Relaxed structures from a DFT study of these cases:
- an O vacancy with added 2 H near the interface of amorphous La2O3 on amorphous SiO2
- an O vacancy near the interface of amorphous La2O3 on amorphous SiO2

They can include metastable forms and reference structures, such as a clean host or a free molecule. Learned potentials proposed many of the starting structures, and made any amorphous part.

A periodic cell (H2La36O123Si35, charge +2), relaxed in r2SCAN:
196
Lattice="11 0 0 0 11 0 0 0 26.0342" pbc="T T T"
Si 1.359 3.901 0.031
O 4.554 5.799 0.022
La 4.938 10.464 0.003
O 5.74 8.112 0.27
O 0.948 8.216 0.295
La 1.354 0.862 0.411
O 7.428 10.837 0.574
O 9.982 0.465 0.797
La 8.736 2.987 0.759
O 2.738 3.362 0.783
La 10.335 6.456 0.832
O 0.126 3.306 0.903
O 3.044 10.426 1.04
La 2.814 7.103 1.329
O 6.015 3.305 1.549
O 8.788 4.985 2.17
O 5.398 10.613 2.423
O 0.925 6.135 2.536
La 7.265 9.029 2.472
O 9.532 8.336 2.556
La 6.454 5.373 2.731
O 1.298 0.908 2.898
O 8.554 2.039 2.887
O 4.113 5.807 2.934
La 2.721 3.948 3.21
La 10.07 0.071 3.252
La 6.284 1.629 3.377
O 2.675 8.313 3.374
La 3.165 10.584 3.404
O 6.404 7.523 4.038
O 3.878 2.257 4.197
La 9.628 3.939 4.184
La 0.203 7.598 4.153
O 7.961 10.23 4.431
O 6.878 4.067 4.513
O 1.004 3.791 4.767
O 0.313 9.868 4.888
O 10.217 1.703 5.038
La 4.007 7.189 4.96
La 1.438 1.618 5.525
O 6.271 1.416 5.73
O 3.578 5.009 5.661
O 9.952 5.789 5.674
O 3.062 10.655 5.93
O 1.762 7.406 6.1
La 7.446 8.465 6.07
La 5.3 3.488 6.163
La 8.444 0.952 6.327
La 1.394 5.169 6.718
O 5.303 8.13 6.885
La 1.28 9.526 6.986
O 1.588 2.742 7.611
O 8.69 2.988 7.638
La 4.855 10.56 7.62
O 7.402 10.313 7.652
La 8.779 5.531 7.826
O 10.499 0.186 7.881
O 8.784 7.855 7.939
O 6.204 4.861 8.121
O 5.01 1.955 8.333
O 10.895 5.113 8.621
O 2.796 9.963 8.625
O 2.885 5.383 8.855
La 10.594 2.565 9.004
La 4.894 6.727 8.989
La 9.183 9.819 9.18
La 7.013 2.848 9.328
La 3.201 3.048 9.265
O 5.15 9.036 9.831
O 8.893 1.327 10.181
O 8.452 4.521 10.18
La 1.117 5.997 10.435
O 1.19 3.489 10.674
O 0.356 8.489 10.702
La 2.798 9.468 10.75
O 2.848 1.129 10.963
O 3.18 7.149 11.13
O 6.111 6.537 11.184
H 3.746 0.927 11.269
O 8.533 9.788 11.538
O 4.149 3.683 11.577
O 6.447 2.164 11.686
La 6.341 8.829 11.718
La 8.022 5.3 12.17
La 8.561 1.094 12.338
O 4.652 10.428 12.45
Si 5.336 3.009 12.495
La 1.971 2.751 12.597
O 10.59 6.204 12.643
La 10.254 8.674 12.747
La 4.318 6.019 12.78
H 1.136 10.908 12.789
O 0.198 1.253 12.985
O 1.659 10.082 13.035
O 1.909 5.089 13.142
O 8.986 3.328 13.246
O 5.991 4.275 13.245
O 8.178 7.584 13.363
O 4.427 1.944 13.453
Si 4.564 0.314 13.788
Si 0.556 5.665 13.825
O 5.682 7.669 13.91
O 9.803 10.572 14.236
Si 10.82 0.768 14.528
Si 2.44 10.411 14.513
O 5.981 0.205 14.619
Si 7.136 7.714 14.613
Si 9.536 3.499 14.746
O 10.806 4.545 14.74
O 0.989 6.956 14.782
O 2.683 8.917 15.103
O 1.278 0.34 15.223
O 10.131 2.062 15.26
O 3.523 6.327 15.359
O 7.365 9.117 15.41
Si 2.3 7.428 15.627
O 8.31 4.045 15.677
O 7.465 6.531 15.674
Si 6.665 10.471 15.918
O 5.652 4.759 16.176
Si 7.262 5.094 16.366
O 7.759 0.436 16.62
Si 4.236 5.419 16.582
O 3.109 4.316 16.95
O 5.448 10.174 16.936
O 2.114 7.497 17.226
O 0.969 2.878 17.688
O 4.452 6.463 17.796
Si 8.271 1.144 17.986
O 9.882 1.335 18.027
O 7.613 5.139 17.952
O 7.55 2.58 18.179
Si 2.385 3.5 18.156
Si 3.298 7.471 18.361
Si 5.196 9.864 18.504
O 3.415 2.325 18.557
O 3.895 8.93 18.599
Si 10.752 2.527 18.712
O 9.76 3.803 18.897
Si 8.14 3.921 18.89
O 6.519 9.126 19.113
O 4.876 0.242 19.285
O 7.88 0.302 19.29
O 1.978 4.454 19.406
O 2.735 6.911 19.735
Si 3.779 1.315 19.769
Si 7.632 9.902 20.016
O 0.362 2.124 20.161
O 9.068 9.186 20.24
O 2.453 0.53 20.258
O 7.611 4.059 20.408
Si 2.498 5.516 20.506
O 4.389 2.228 20.964
Si 1.111 0.992 21.058
O 3.886 4.894 21.053
O 0.36 8.188 21.184
O 0.066 10.78 21.172
Si 10.283 9.384 21.32
O 6.893 10.194 21.417
O 1.494 5.902 21.725
Si 4.39 3.584 21.84
Si 7.442 3.824 21.992
Si 1.362 7.458 22.23
O 2.901 8.04 22.215
O 5.867 3.874 22.396
O 1.63 1.563 22.484
O 7.997 2.369 22.478
O 8.143 5.015 22.812
O 9.578 9.364 22.764
Si 6.331 10.092 22.892
O 4.779 9.67 23.062
O 3.463 3.384 23.158
Si 3.9 8.346 23.431
O 6.378 0.543 23.617
Si 2.446 2.21 23.728
O 0.847 7.763 23.73
O 4.941 7.182 23.828
O 7.191 9.026 23.751
Si 7.566 1.65 23.877
Si 8.772 8.694 23.962
O 9.001 7.116 24.092
Si 8.314 5.651 24.286
O 8.819 0.851 24.545
O 3.378 1.355 24.741
O 1.338 2.974 24.662
O 0.982 10.351 24.7
O 3.06 8.669 24.798
O 7.012 2.704 24.941
Si 1.353 8.834 24.903
O 6.874 5.915 25.034
O 9.233 4.85 25.297
Si 5.55 6.834 25.318
O 9.21 9.318 25.387
La 4.873 3.529 25.63
O 1.374 5.48 25.888
Si 8.858 10.845 25.864

A periodic cell (H2La36O123Si35, charge +2), relaxed in r2SCAN:
196
Lattice="11 0 0 0 11 0 0 0 26.0342" pbc="T T T"
Si 1.363 3.886 0.029
O 4.542 5.795 0.011
La 4.931 10.457 0
O 5.736 8.103 0.256
O 0.936 8.206 0.278
La 1.344 0.842 0.407
O 7.418 10.827 0.551
O 9.972 0.459 0.785
La 8.721 2.978 0.756
O 2.733 3.342 0.794
La 10.336 6.445 0.838
O 0.119 3.28 0.875
O 3.031 10.393 1.026
La 2.812 7.116 1.329
O 6.042 3.307 1.556
O 8.79 4.982 2.164
O 5.394 10.625 2.407
O 0.923 6.139 2.537
La 7.261 9.032 2.47
O 9.527 8.345 2.563
La 6.466 5.376 2.753
O 1.286 0.891 2.884
O 8.555 2.036 2.874
O 4.123 5.823 2.919
La 2.73 3.965 3.22
La 10.056 0.067 3.25
La 6.293 1.621 3.405
O 2.669 8.32 3.372
La 3.164 10.594 3.395
O 6.408 7.532 4.04
O 3.89 2.27 4.187
La 9.631 3.942 4.18
La 0.196 7.597 4.168
O 7.937 10.258 4.415
O 6.893 4.055 4.519
O 1.008 3.793 4.766
O 0.279 9.868 4.912
O 10.206 1.71 5.026
La 4.012 7.215 4.953
La 1.417 1.621 5.527
O 3.586 5.026 5.632
O 9.944 5.819 5.635
O 6.255 1.408 5.759
O 3.058 10.655 5.885
O 1.777 7.42 6.118
La 7.456 8.496 6.077
La 5.291 3.508 6.171
La 8.456 0.969 6.354
La 1.423 5.167 6.727
O 5.296 8.163 6.876
La 1.288 9.545 6.987
O 1.543 2.754 7.596
O 8.679 3.023 7.629
O 7.405 10.321 7.641
La 4.883 10.604 7.568
La 8.782 5.579 7.787
O 10.481 0.208 7.871
O 8.828 7.897 7.925
O 6.23 4.93 8.08
O 5.001 2.01 8.301
O 10.888 5.171 8.578
O 2.804 10.121 8.594
O 2.893 5.368 8.865
La 10.577 2.63 9.019
La 4.843 6.762 8.968
La 9.227 9.834 9.209
La 3.129 2.885 9.314
La 6.983 2.929 9.293
O 5.123 9.135 9.818
O 8.862 1.372 10.173
O 8.454 4.553 10.17
La 1.142 6.037 10.395
O 1.08 3.662 10.669
O 0.211 8.701 10.708
La 2.793 9.781 10.745
O 2.503 1.209 10.926
O 6.087 6.561 11.13
O 3.145 7.28 11.124
O 4.113 3.71 11.542
O 8.467 9.846 11.577
O 6.406 2.199 11.659
La 6.284 8.845 11.681
La 7.994 5.326 12.145
La 8.463 1.132 12.281
La 1.929 2.7 12.479
Si 5.295 3.053 12.462
O 10.6 6.269 12.637
O 4.615 10.41 12.553
La 4.251 6.059 12.71
La 10.215 8.714 12.743
H 1.059 10.991 12.96
O 0.153 1.194 13.098
O 1.916 5.112 13.127
O 9.01 3.333 13.236
O 5.967 4.314 13.205
O 1.612 10.154 13.208
O 8.145 7.573 13.356
O 4.416 1.999 13.462
Si 4.601 0.4 13.8
Si 0.573 5.7 13.796
O 5.636 7.666 13.885
O 9.738 10.547 14.42
Si 10.654 0.807 14.591
Si 7.086 7.724 14.586
Si 2.539 10.396 14.557
O 5.993 0.312 14.66
Si 9.531 3.568 14.732
O 10.803 4.6 14.734
O 1.017 6.989 14.773
O 2.722 8.938 15.204
O 10.104 2.135 15.335
O 1.227 0.376 15.405
O 3.531 6.319 15.371
O 7.314 9.146 15.351
O 8.297 4.113 15.637
Si 2.314 7.413 15.649
O 7.398 6.586 15.704
Si 6.654 10.488 15.917
H 1.384 0.845 16.247
O 5.659 4.733 16.191
Si 7.253 5.131 16.364
Si 4.237 5.386 16.572
O 7.762 0.396 16.669
O 3.109 4.267 16.919
O 5.415 10.176 16.912
O 2.116 7.47 17.246
O 1.054 2.697 17.676
O 4.442 6.401 17.814
O 7.655 5.148 17.942
Si 8.287 1.125 18.014
O 9.912 1.27 18.04
Si 2.42 3.461 18.148
O 7.609 2.585 18.156
Si 3.306 7.427 18.375
Si 5.212 9.835 18.482
O 3.488 2.334 18.583
O 3.93 8.878 18.604
Si 10.788 2.473 18.706
O 9.838 3.787 18.797
Si 8.213 3.927 18.854
O 6.571 9.132 19.044
O 4.883 0.201 19.279
O 7.881 0.334 19.343
O 1.921 4.434 19.346
O 2.729 6.87 19.742
Si 3.809 1.286 19.783
Si 7.648 9.894 20.005
O 2.45 0.526 20.22
O 0.363 2.112 20.175
O 9.094 9.197 20.211
O 7.741 4.056 20.386
Si 2.455 5.466 20.484
O 4.422 2.157 20.997
O 3.828 4.797 21.005
Si 1.13 0.978 21.066
O 0.364 8.17 21.168
O 0.091 10.763 21.185
Si 10.294 9.37 21.315
O 6.872 10.113 21.393
O 1.464 5.867 21.707
Si 4.413 3.546 21.828
Si 7.486 3.825 21.962
Si 1.356 7.428 22.219
O 2.9 7.994 22.203
O 5.899 3.907 22.292
O 1.679 1.557 22.473
O 8.004 2.362 22.459
O 9.564 9.343 22.743
O 8.166 5.009 22.807
Si 6.321 10.067 22.878
O 4.767 9.65 23.044
O 3.529 3.351 23.175
Si 3.895 8.322 23.42
O 6.378 0.533 23.564
Si 2.483 2.194 23.737
O 0.837 7.742 23.713
O 4.944 7.166 23.814
O 7.184 9.017 23.752
Si 7.558 1.641 23.855
Si 8.766 8.684 23.956
O 8.995 7.109 24.092
Si 8.313 5.641 24.286
O 8.809 0.844 24.527
O 1.371 2.97 24.648
O 0.981 10.337 24.673
O 3.392 1.324 24.753
O 3.05 8.646 24.781
O 6.989 2.692 24.911
Si 1.345 8.819 24.886
O 6.867 5.897 25.022
O 9.23 4.842 25.297
Si 5.545 6.822 25.309
O 9.214 9.316 25.371
La 4.874 3.524 25.669
Si 8.85 10.84 25.85
O 1.377 5.465 25.893

A periodic cell (H2La36O123Si35, charge +2), relaxed in r2SCAN:
196
Lattice="11 0 0 0 11 0 0 0 26.0342" pbc="T T T"
Si 1.362 3.873 0.011
O 4.532 5.786 0.014
La 4.896 10.455 0.021
O 5.713 8.101 0.262
O 0.921 8.205 0.302
La 1.327 0.838 0.428
O 7.393 10.838 0.535
La 8.707 2.974 0.748
O 9.949 0.462 0.784
O 0.112 3.271 0.849
O 2.726 3.322 0.783
La 10.341 6.425 0.839
O 3.006 10.386 1.062
La 2.814 7.118 1.342
O 6.064 3.312 1.53
O 8.796 4.984 2.155
O 5.373 10.627 2.41
O 0.933 6.137 2.53
La 7.255 9.04 2.453
O 9.512 8.352 2.559
La 6.467 5.391 2.729
O 1.285 0.905 2.889
O 8.56 2.053 2.863
O 4.119 5.809 2.912
La 2.718 3.943 3.227
La 10.047 0.073 3.261
La 6.291 1.624 3.388
O 2.698 8.331 3.378
La 3.151 10.617 3.431
O 6.408 7.541 4.014
O 3.912 2.245 4.141
La 9.612 3.95 4.18
La 0.198 7.614 4.152
O 7.93 10.283 4.394
O 6.898 4.101 4.506
O 0.986 3.784 4.76
La 4.023 7.197 4.943
O 0.302 9.873 4.895
O 10.182 1.709 5.028
La 1.382 1.609 5.571
O 3.565 5.002 5.607
O 9.949 5.838 5.627
O 6.292 1.475 5.721
La 7.478 8.527 6.044
O 3.008 10.727 6.009
O 1.776 7.416 6.063
La 5.304 3.53 6.16
La 8.441 1.016 6.366
La 1.396 5.187 6.691
O 5.319 8.19 6.842
La 1.279 9.5 7.018
O 1.55 2.801 7.6
O 8.687 3.083 7.618
O 7.403 10.336 7.599
La 4.886 10.548 7.666
La 8.775 5.625 7.778
O 10.529 0.238 7.875
O 8.89 7.949 7.887
O 6.201 4.962 8.084
O 5.016 2.015 8.302
O 10.879 5.215 8.562
O 2.892 9.588 8.631
O 2.871 5.455 8.847
La 10.594 2.673 9.014
La 4.814 6.891 8.969
La 9.209 9.881 9.195
La 3.175 3.015 9.268
La 6.979 2.988 9.288
O 5.366 9.161 9.752
O 8.856 1.418 10.118
O 8.461 4.614 10.173
La 1.138 6.099 10.354
O 1.103 3.734 10.647
O 0.242 8.802 10.676
O 2.487 1.233 10.757
La 2.61 9.785 10.81
O 3.159 7.335 11.131
O 6.077 6.603 11.168
O 4.133 3.744 11.524
O 8.492 9.912 11.576
O 6.437 2.264 11.668
La 6.312 8.904 11.695
La 7.995 5.385 12.146
La 8.523 1.211 12.249
La 1.923 2.661 12.399
Si 5.309 3.102 12.459
O 4.589 10.454 12.497
O 10.697 6.383 12.65
La 4.259 6.096 12.698
La 10.273 8.836 12.755
O 0.053 1.357 13.008
O 5.956 4.36 13.229
O 1.951 5.09 13.203
O 9.012 3.442 13.26
O 1.612 9.808 13.316
O 4.422 2.03 13.443
O 8.156 7.614 13.378
Si 4.572 0.429 13.747
Si 0.625 5.759 13.81
O 5.623 7.723 13.936
Si 2.483 10.435 14.45
O 9.703 10.668 14.391
Si 10.667 0.902 14.491
Si 7.093 7.74 14.599
O 5.911 0.278 14.68
Si 9.565 3.644 14.748
O 10.779 4.749 14.782
O 1.14 7.072 14.791
O 1.234 0.432 15.316
O 10.182 2.22 15.323
O 2.961 9.019 15.449
O 7.331 9.153 15.394
O 3.618 6.321 15.456
O 8.325 4.115 15.692
O 7.377 6.583 15.71
Si 2.386 7.355 15.741
Si 6.571 10.448 15.924
H 3.794 9.232 15.962
H 1.411 0.955 16.124
O 5.691 4.69 16.267
Si 7.281 5.136 16.395
Si 4.277 5.337 16.651
O 7.553 0.376 16.801
O 5.251 9.988 16.821
O 3.097 4.264 16.957
O 2.157 7.447 17.321
O 1.035 2.667 17.664
O 4.461 6.338 17.912
O 9.84 1.256 18.008
O 7.691 5.18 17.97
Si 8.212 1.134 18.073
O 7.565 2.607 18.203
Si 2.381 3.442 18.167
Si 3.329 7.358 18.48
Si 5.199 9.791 18.458
O 3.463 2.331 18.6
Si 10.76 2.423 18.684
O 3.954 8.811 18.706
O 9.839 3.754 18.809
Si 8.22 3.941 18.874
O 6.624 9.178 18.927
O 4.88 0.199 19.17
O 7.883 0.374 19.449
O 1.861 4.407 19.365
Si 3.815 1.258 19.764
O 2.703 6.813 19.817
Si 7.646 9.885 19.998
O 0.357 2.027 20.138
O 2.474 0.477 20.212
O 9.09 9.183 20.197
O 7.759 4.093 20.403
Si 2.411 5.397 20.536
O 4.463 2.093 20.983
O 3.788 4.708 21.005
Si 1.141 0.923 21.052
O 0.322 8.096 21.193
O 0.125 10.692 21.178
Si 10.282 9.328 21.317
O 6.787 9.967 21.35
Si 4.423 3.478 21.826
O 1.442 5.814 21.768
Si 7.492 3.833 21.969
O 2.865 7.969 22.229
O 5.899 3.886 22.273
Si 1.326 7.387 22.258
O 1.682 1.523 22.452
O 8.03 2.375 22.453
O 9.53 9.342 22.733
O 8.143 5.027 22.815
Si 6.293 10.034 22.86
O 4.735 9.641 23.059
O 3.552 3.273 23.174
Si 3.867 8.311 23.438
O 6.389 0.526 23.47
Si 2.478 2.142 23.736
O 0.807 7.729 23.743
Si 7.554 1.629 23.827
O 4.925 7.159 23.821
O 7.162 9.012 23.759
Si 8.746 8.685 23.96
O 8.985 7.112 24.096
Si 8.302 5.649 24.296
O 8.797 0.833 24.512
O 1.376 2.95 24.629
O 0.96 10.33 24.682
O 3.37 1.266 24.759
O 3.027 8.635 24.8
O 6.96 2.666 24.884
Si 1.323 8.814 24.909
O 6.859 5.905 25.036
O 9.221 4.838 25.292
Si 5.53 6.819 25.317
O 9.196 9.319 25.372
La 4.866 3.517 25.674
Si 8.831 10.844 25.845
O 1.378 5.452 25.873

A periodic cell (H2La36O123Si35, charge +2), relaxed in r2SCAN:
196
Lattice="11 0 0 0 11 0 0 0 26.0342" pbc="T T T"
O 4.578 5.819 0.038
La 4.923 10.504 0.02
Si 1.368 3.897 0.073
O 0.906 8.199 0.296
O 5.731 8.152 0.262
La 1.337 0.856 0.468
O 7.418 10.839 0.544
O 9.969 0.46 0.834
La 8.705 2.989 0.775
O 2.734 3.356 0.842
O 0.112 3.311 0.918
La 10.334 6.428 0.881
O 3.034 10.428 1.079
La 2.798 7.119 1.356
O 6.028 3.292 1.572
O 8.762 4.99 2.182
O 5.399 10.635 2.434
La 7.241 9.042 2.455
O 0.893 6.129 2.592
O 9.533 8.418 2.65
La 6.431 5.36 2.789
O 1.259 0.842 2.94
O 8.544 2.032 2.887
O 4.089 5.833 2.931
La 10.035 0.035 3.288
La 2.718 3.96 3.274
La 6.297 1.624 3.446
O 2.624 8.338 3.399
La 3.181 10.611 3.439
O 6.383 7.534 4.019
O 3.81 2.205 4.241
La 9.648 3.937 4.191
La 0.195 7.606 4.242
O 7.892 10.296 4.41
O 6.801 3.991 4.527
O 0.996 3.747 4.811
O 10.174 1.706 5.044
La 3.975 7.235 4.973
O 0.254 9.879 5.088
La 1.37 1.584 5.579
O 3.565 5.028 5.618
O 9.918 5.807 5.631
O 6.18 1.365 5.825
La 7.431 8.471 6.04
O 3.1 10.501 5.983
La 5.214 3.471 6.23
O 1.749 7.442 6.193
La 8.407 0.971 6.347
La 1.447 5.127 6.787
O 5.282 8.147 6.847
La 1.319 9.572 7.082
O 1.585 2.688 7.646
O 8.645 3.022 7.588
O 7.377 10.297 7.635
La 4.908 10.563 7.613
O 10.503 0.249 7.844
La 8.762 5.55 7.788
O 8.773 7.866 7.881
O 6.256 4.914 8.018
O 4.952 2.012 8.362
O 10.871 5.049 8.607
O 2.8 5.489 8.782
La 4.815 6.643 8.919
O 2.754 10.832 8.871
La 10.495 2.574 8.993
La 9.215 9.816 9.127
La 6.956 2.92 9.307
La 2.995 2.18 9.444
O 4.926 8.995 9.704
O 8.766 1.341 10.091
O 8.437 4.541 10.182
La 1.177 5.872 10.373
O 0.325 8.586 10.432
O 1.102 3.347 10.718
La 2.656 9.432 10.741
O 6.052 6.468 11.115
O 3.141 7.125 11.078
O 8.428 9.767 11.396
O 6.316 2.163 11.575
O 3.935 3.538 11.627
La 6.28 8.756 11.586
O 2.821 0.867 11.761
La 7.963 5.291 12.166
La 8.399 1.066 12.283
Si 5.215 2.949 12.455
O 4.699 10.201 12.477
La 10.213 8.721 12.589
La 1.683 2.818 12.741
La 4.27 5.988 12.714
O 10.541 6.276 12.684
O 10.924 1.302 12.911
Si 3.808 0.409 12.986
O 1.88 5.191 13.106
O 1.528 9.348 13.104
O 8.89 3.319 13.233
O 5.888 4.226 13.177
O 8.134 7.611 13.286
O 4.539 1.801 13.525
Si 0.523 5.706 13.817
O 5.663 7.599 13.879
O 9.572 10.543 14.134
Si 2.148 10.287 14.226
Si 10.623 0.712 14.403
H 5.988 1.109 14.538
O 6.8 0.576 14.583
O 10.858 4.437 14.616
Si 7.121 7.725 14.555
Si 9.516 3.454 14.702
O 0.971 6.907 14.905
O 1.058 0.179 15.058
O 10.052 2.01 15.258
O 3.556 6.324 15.352
O 2.704 8.97 15.386
O 7.34 9.117 15.374
O 7.497 6.561 15.638
O 8.384 4.093 15.678
Si 2.286 7.299 15.724
Si 6.996 10.59 15.887
O 5.729 4.731 16.102
H 3.276 9.299 16.112
Si 7.322 5.127 16.338
Si 4.324 5.378 16.525
O 5.588 10.53 16.738
O 8.109 0.215 16.881
O 3.187 4.282 16.863
O 2.192 7.368 17.324
O 1.012 2.992 17.756
O 4.584 6.398 17.752
O 7.636 5.152 17.934
O 7.691 2.582 18.14
O 4.062 8.97 18.127
Si 8.434 1.14 18.164
Si 2.445 3.615 18.151
O 10.033 1.357 18.277
Si 3.505 7.471 18.323
Si 5.296 10.029 18.26
O 3.438 2.448 18.642
Si 10.844 2.643 18.836
Si 8.186 3.95 18.882
O 6.616 9.304 18.88
O 9.81 3.892 18.956
O 4.823 0.268 19.174
O 2.104 4.746 19.264
O 7.902 0.46 19.526
Si 3.783 1.346 19.773
O 3.133 7.074 19.813
Si 7.619 9.952 20.003
O 2.451 0.561 20.248
O 9.067 9.25 20.219
O 0.514 2.324 20.283
O 7.617 4.068 20.388
Si 2.658 5.659 20.478
O 4.436 2.177 21.002
Si 1.148 1.06 21.099
O 3.919 4.847 21.063
O 0.019 10.914 21.138
O 0.408 8.332 21.152
Si 10.284 9.486 21.296
O 6.731 9.971 21.345
O 1.588 6.062 21.626
Si 4.431 3.549 21.864
Si 7.483 3.86 21.985
Si 1.397 7.587 22.2
O 2.92 8.199 22.238
O 5.909 3.857 22.394
O 1.7 1.513 22.549
O 8.098 2.44 22.494
O 9.586 9.424 22.743
O 8.15 5.081 22.789
Si 6.341 10.074 22.884
O 3.508 3.362 23.185
O 4.792 9.735 23.22
O 6.482 0.567 23.473
Si 3.897 8.4 23.493
O 0.849 7.809 23.702
O 7.222 9.028 23.741
Si 2.493 2.2 23.783
O 4.917 7.202 23.835
Si 7.616 1.682 23.857
Si 8.806 8.72 23.947
O 9.052 7.144 24.072
Si 8.332 5.695 24.276
O 8.855 0.897 24.569
O 1.379 2.975 24.697
O 0.986 10.367 24.735
O 3.426 1.36 24.806
O 6.99 2.689 24.929
O 3.038 8.662 24.856
Si 1.333 8.842 24.925
O 6.894 5.98 25.014
O 9.221 4.867 25.294
Si 5.553 6.863 25.322
O 9.234 9.347 25.371
La 4.878 3.539 25.683
O 1.383 5.476 25.931
Si 8.863 10.862 25.868

A periodic cell (H2La36O123Si35, charge +1, net moment 1 μB), relaxed in r2SCAN:
196
Lattice="11 0 0 0 11 0 0 0 26.0342" pbc="T T T"
Si 1.358 3.896 0.043
O 4.579 5.775 0.031
La 4.914 10.452 0.031
O 5.747 8.101 0.263
O 0.955 8.203 0.327
La 1.343 0.869 0.435
O 7.417 10.834 0.569
O 9.978 0.446 0.79
La 8.722 2.981 0.759
O 2.732 3.349 0.796
O 0.12 3.294 0.899
La 10.325 6.445 0.872
O 3.027 10.454 1.059
La 2.807 7.034 1.369
O 6.059 3.25 1.527
O 8.771 4.974 2.172
La 7.247 8.977 2.43
O 5.388 10.555 2.419
O 0.894 6.111 2.57
O 9.523 8.31 2.567
O 8.582 2.021 2.848
La 6.443 5.309 2.751
O 1.3 0.926 2.918
O 4.092 5.726 2.937
La 10.053 0.041 3.253
La 2.716 3.827 3.266
La 6.33 1.537 3.402
O 2.708 8.282 3.377
La 3.14 10.583 3.446
O 6.405 7.481 4
O 4.015 2.204 4.128
La 9.61 3.894 4.209
La 0.179 7.567 4.194
O 7.921 10.258 4.365
O 6.919 4.003 4.518
O 0.995 3.67 4.812
O 0.33 9.857 4.885
O 10.137 1.642 5.038
La 4.008 7.136 4.961
O 3.573 4.923 5.64
La 1.306 1.513 5.67
O 10.007 5.721 5.664
O 6.27 1.351 5.771
O 3.008 10.662 5.944
La 7.455 8.513 6.017
O 1.782 7.355 6.077
La 5.318 3.44 6.158
La 8.447 0.947 6.419
La 1.386 5.119 6.709
O 5.301 8.122 6.85
La 1.215 9.43 7.027
O 8.688 3.041 7.578
O 9.129 7.999 7.569
La 4.828 10.533 7.611
O 1.528 2.747 7.671
O 7.383 10.258 7.689
O 10.519 0.181 7.824
La 8.812 5.637 7.848
O 6.223 4.889 8.114
O 4.968 1.969 8.308
O 10.89 5.154 8.609
O 2.777 9.897 8.596
O 2.87 5.389 8.841
La 4.874 6.722 8.989
La 10.531 2.673 9.077
La 9.219 9.751 9.164
La 6.997 2.87 9.288
La 3.177 3.066 9.279
O 5.13 9.018 9.809
O 8.853 1.341 10.113
O 8.545 4.405 10.139
La 1.092 6.057 10.437
O 0.411 8.579 10.635
O 1.177 3.542 10.706
La 2.808 9.474 10.747
O 2.845 1.136 10.959
O 3.133 7.152 11.145
O 6.024 6.481 11.181
H 3.75 0.948 11.255
O 6.431 2.201 11.643
O 4.129 3.7 11.581
O 8.528 9.905 11.559
La 6.403 8.794 11.654
La 8.057 5.377 12.053
La 8.549 1.15 12.292
O 4.707 10.438 12.429
Si 5.337 3.038 12.482
La 1.975 2.767 12.612
O 10.656 6.237 12.656
La 10.211 8.689 12.672
La 4.317 6.028 12.791
H 1.137 10.902 12.761
O 0.183 1.268 12.939
O 1.664 10.086 13.024
O 8.995 3.408 13.214
O 5.993 4.294 13.239
O 1.934 5.071 13.239
O 4.442 1.954 13.437
O 8.184 7.598 13.386
Si 4.582 0.324 13.76
Si 0.576 5.69 13.868
O 5.683 7.699 13.892
O 9.808 10.583 14.228
Si 10.811 0.792 14.485
Si 2.445 10.444 14.49
O 5.975 0.229 14.637
Si 7.125 7.728 14.613
Si 9.521 3.542 14.722
O 10.775 4.602 14.781
O 1.005 6.978 14.829
O 2.681 8.965 15.125
O 1.288 0.4 15.178
O 10.119 2.093 15.211
O 3.545 6.382 15.396
O 7.349 9.122 15.432
O 8.287 4.044 15.675
O 7.434 6.545 15.684
Si 2.313 7.474 15.652
Si 6.645 10.475 15.924
O 5.638 4.765 16.201
Si 7.251 5.102 16.36
Si 4.235 5.449 16.603
O 7.733 0.424 16.658
O 5.415 10.173 16.933
O 3.094 4.356 16.967
O 2.132 7.549 17.254
O 0.972 2.889 17.694
O 4.455 6.473 17.837
O 7.615 5.147 17.949
Si 8.269 1.153 17.998
O 9.881 1.349 18.01
O 7.546 2.588 18.184
Si 2.382 3.52 18.164
Si 3.304 7.488 18.395
Si 5.203 9.88 18.508
O 3.423 2.35 18.555
Si 10.75 2.533 18.708
O 3.918 8.935 18.668
O 9.76 3.81 18.898
Si 8.139 3.931 18.885
O 6.549 9.162 19.089
O 4.891 0.267 19.28
O 7.913 0.337 19.332
O 1.97 4.453 19.429
Si 3.789 1.337 19.764
O 2.714 6.917 19.754
Si 7.645 9.923 20.023
O 0.353 2.119 20.158
O 2.463 0.55 20.251
O 9.075 9.195 20.251
O 7.614 4.066 20.405
Si 2.489 5.521 20.524
O 4.397 2.245 20.961
Si 1.119 0.999 21.056
O 3.884 4.907 21.065
O 0.348 8.178 21.212
O 0.09 10.773 21.171
Si 10.288 9.389 21.334
O 6.879 10.183 21.415
O 1.486 5.898 21.748
Si 4.395 3.596 21.846
Si 7.448 3.818 21.988
O 2.89 8.036 22.234
Si 1.353 7.452 22.259
O 5.874 3.887 22.39
O 1.633 1.572 22.482
O 7.99 2.351 22.459
O 8.167 4.995 22.81
O 9.578 9.393 22.775
Si 6.323 10.084 22.894
O 4.772 9.659 23.063
O 3.47 3.383 23.161
Si 3.893 8.341 23.448
O 6.371 0.538 23.609
Si 2.448 2.214 23.734
O 7.188 9.015 23.741
O 4.928 7.169 23.835
O 0.845 7.756 23.76
Si 7.563 1.641 23.866
O 9.01 7.115 24.046
Si 8.77 8.692 23.957
Si 8.331 5.652 24.277
O 8.811 0.835 24.535
O 3.376 1.352 24.741
O 1.343 2.983 24.662
O 0.978 10.34 24.724
O 3.062 8.669 24.817
O 7.014 2.709 24.913
Si 1.354 8.826 24.939
O 6.889 5.926 25.013
O 9.245 4.864 25.299
Si 5.556 6.82 25.318
O 9.192 9.302 25.392
La 4.876 3.496 25.66
O 1.375 5.474 25.907
Si 8.848 10.836 25.863
